First-principles data

tetragonal TaMoN(001)/cubic BeS(100) / r2SCAN+rVV10 (remark: this method failed a lab check: work of separation) / work of separation W_sep: 1.39 J/m^2
rhombohedral magnesium orthotellurate (space group R3̄) / r2SCAN / bulk modulus: 137 GPa
F-43m Li2AgSb(110) on P63/mmc BN(0001) / r2SCAN+rVV10 with HSE06 band edges / valence band lineup (Li₂AgSb measured from BN): 4.07 eV / conduction band lineup (Li₂AgSb measured from BN): -0.785 eV
hexagonal Ni₃N(0001)/cubic CaO(100) / r2SCAN+rVV10 / closest atomic contact across the interface: 1.93 angstrom / interface dipole: 3.45 eV
rhombohedral Bi₂GeTe₄(0001)/monoclinic BiVO₄(010) stack / r2SCAN+rVV10 with HSE06 band edges / valence band lineup (Bi₂GeTe₄ measured from BiVO₄): 2.48 eV / conduction band lineup (Bi₂GeTe₄ measured from BiVO₄): -0.316 eV
trigonal Nd₂O₂S(0001)/tetragonal CuInS₂(101) stack / r2SCAN+rVV10 with HSE06 band edges (remark: 4f levels left out) / valence band lineup (Nd₂O₂S measured from CuInS₂): -0.977 eV / conduction band lineup (Nd₂O₂S measured from CuInS₂): 1.73 eV
pyrochlore La₂Zr₂O₇(110)/cubic LuNiSb(110) / r2SCAN+rVV10 / work of separation W_sep: 1.00 J/m^2 / closest atomic contact across the interface: 2.01 angstrom / interface dipole: -1.21 eV
chalcopyrite magnesium germanium diarsenide, (103) surface plane / r2SCAN+rVV10 / surface energy per unit area: 0.86 J/m^2
rhombohedral LaAlO₃(011̄2)/orthorhombic Sr₂Ge(001), fit 3 / r2SCAN+rVV10 / closest atomic contact across the interface: 2.39 angstrom
Fd-3m TiW(100) [bcc (100)] on Pnma SrCO3(101) / r2SCAN+rVV10 / closest atomic contact across the interface: 2.08 angstrom / interface dipole: 2.12 eV
P-3m1 Mg3Sb2(0001) on Cmcm Sr2Ta2O7(010) / r2SCAN+rVV10 / work of separation W_sep: 1.07 J/m^2 / closest atomic contact across the interface: 2.01 angstrom / interface dipole: 0.353 eV
trigonal PtS₂(0001)/orthorhombic CaSO₄(100) stack / r2SCAN+rVV10 with HSE06 band edges / valence band lineup (PtS₂ measured from CaSO₄): 2.92 eV / conduction band lineup (PtS₂ measured from CaSO₄): -4.10 eV
Ti₃Hf deposited on amorphous HfSiO₄ / r2SCAN (remark: a learned potential made the glass) / vacuum WF of the gate electrode with the dielectric removed: 3.47 eV / rigid work of separation: 3.32 J/m^2
cubic Li₂Te(110)/perovskite CaSnO₃(001) / r2SCAN+rVV10 / work of separation W_sep: 1.04 J/m^2 / closest atomic contact across the interface: 1.82 angstrom / interface dipole: -0.000257 eV
R-3m Pt3Te4(0001) on P-62m SrAs(10-10) / r2SCAN+rVV10 with HSE06 band edges (remark: this method failed a lab check: a barrier's change between two metals on one substrate) / n-SBH: 0.0708 eV / p-SBH: 0.501 eV
1L-BiOBr on an Al(111) electrode / r2SCAN+rVV10 / unrelaxed W_sep: 0.282 J/m^2 / height of the monolayer above the substrate surface: 3.45 angstrom / work function Φ of the contact: 4.09 eV / vacuum level with the sheet relative to that without it: 0.384 eV
tetragonal MnCoAl (space group I4mm) / r2SCAN / shear modulus of elasticity: 82 GPa / elastic modulus: 209 GPa
cubic TiN(100) on top of tetragonal Ca₄Sb₂O(001) / r2SCAN+rVV10 with HSE06 band edges (remark: this method failed a lab check: a barrier's change between two metals on one substrate) / n-SBH: 0.341 eV / p-SBH: 1.02 eV
monoclinic MgZr₄O₉ (space group C2/m), (100) surface plane / r2SCAN / surface energy per unit area: 1.04 J/m^2
GaAsSb (Sb content 31.25%)/Al₀.₁₈₇₅Ga₀.₈₁₂₅As₀.₅₆₂₅Sb₀.₄₃₇₅, (001) orientation, at the in-plane lattice constant of AlAs₀.₉₃₇₅P₀.₀₆₂₅ / HSE06+SOC / conduction band lineup (Al₀.₁₈₇₅Ga₀.₈₁₂₅As₀.₅₆₂₅Sb₀.₄₃₇₅ measured from GaAs₀.₆₈₇₅Sb₀.₃₁₂₅): 0.212 eV / valence band lineup (GaAs₀.₆₈₇₅Sb₀.₃₁₂₅ measured from Al₀.₁₈₇₅Ga₀.₈₁₂₅As₀.₅₆₂₅Sb₀.₄₃₇₅): -0.0305 eV / theoretical energy gap of GaAs₀.₆₈₇₅Sb₀.₃₁₂₅: 0.907 eV / theoretical energy gap of Al₀.₁₈₇₅Ga₀.₈₁₂₅As₀.₅₆₂₅Sb₀.₄₃₇₅: 1.09 eV
monoclinic PbTi₃O₇(001)/rhombohedral Sb₂Te₃(0001) stack / r2SCAN+rVV10 with HSE06 band edges / valence band lineup (PbTi₃O₇ measured from Sb₂Te₃): -2.12 eV / conduction band lineup (PbTi₃O₇ measured from Sb₂Te₃): 0.955 eV
SrSnO₃/SrHfO₃, (001) orientation, at the in-plane lattice constant of SrSnO₃ / a dielectric-dependent hybrid+SOC (remark: this method failed a lab check: barrier for electrons) / conduction band lineup (SrHfO₃ measured from SrSnO₃): 2.26 eV
Im-3m Na(110) on Fd-3m Mg2GeO4(110) / r2SCAN+rVV10 / closest atomic contact across the interface: 2.23 angstrom / interface dipole: -1.98 eV
P63/mmc Al5C3N(0001) on Pm-3m SrTiO3(100) / r2SCAN+rVV10 / work of separation W_sep: 1.61 J/m^2 / closest atomic contact across the interface: 1.91 angstrom / interface dipole: -0.148 eV
tetragonal SrTi₂Sb₂O (space group P4/mmm) / r2SCAN / maximum atomic magnetic moment μ_max: 0.47 μB / μ_0M: 0.00 T / absolute spin polarisation at the Fermi level: 0.00 % / E(lowest non-FM order) − E(FM): -26 meV per magnetic atom
orthorhombic NaAlF₄(010)/trigonal MgI₂(0001) / r2SCAN+rVV10 / work of separation W_sep: 0.199 J/m^2 / closest atomic contact across the interface: 3.23 angstrom / interface dipole: -0.184 eV
trigonal Nd₂O₂Se(0001)/hexagonal MoTe₂(0001) / r2SCAN+rVV10 / work of separation W_sep: 0.382 J/m^2 / closest atomic contact across the interface: 3.15 angstrom / interface dipole: -0.195 eV
Cu(111)–PbWO₄(101) interface / r2SCAN+rVV10 with HSE06 band edges / n-SBH: 1.98 eV
P63/mmc GaS(0001) on P-1 In4Sn3O12(100), fit 2 / r2SCAN+rVV10 with HSE06 band edges / valence band lineup (GaS measured from In₄Sn₃O₁₂): 1.47 eV / conduction band lineup (GaS measured from In₄Sn₃O₁₂): 0.965 eV
tetragonal barium ditelluride (space group I4/mcm) / TASK / theoretical offset of the lowest direct gap above the band gap from the TASK meta-GGA: 0.76 eV
orthorhombic TiSi(001)/fcc Cu(111), fit 3 / r2SCAN+rVV10 / work of separation W_sep: 2.91 J/m^2 / closest atomic contact across the interface: 2.24 angstrom / contact potential difference V_CPD: -0.899 eV
I4/mmm SnF4(001) on Cmcm Sr2Ta2O7(010) / r2SCAN+rVV10 / work of separation W_sep: 0.216 J/m^2 / closest atomic contact across the interface: 2.69 angstrom / interface dipole: 0.332 eV